Simulation summary

| Formula | Space group | System | Method | Result |
|---|---|---|---|---|
| FeCo2Ni4 | R3m | (11-20) surface, 3.7 Å film | r2SCAN meta-GGA | WF 4.18 eV |
| orthorhombic Al4InP2As3(100) slab | Imm2, orthorhombic | 8.0 Å film | DFT (PBEsol) | ionization potential 5.19 eV |
| orthorhombic Sn3Cu4AgNi8 | Pmmm, orthorhombic | Ga at the Ni position (next to 2 Ag, 4 Cu, 4 Ni and 2 Sn), 1 in 16 | r2SCAN meta-GGA | substitution energy E_sub 0.09 eV |
| wurtz-stannite Cu2MgSiS4 | - | Ti at the Si position, 1 in 4 | HSE06 hybrid DFT | a-axis length 7.606 Å; cell parameter along the b axis 6.494 Å; length of lattice vector c 6.225 Å; ⟨d_NN⟩ (dopant site, 4-fold coordination) 2.266 Å; atomic volume change ΔΩ/Ω_0 1.294 % |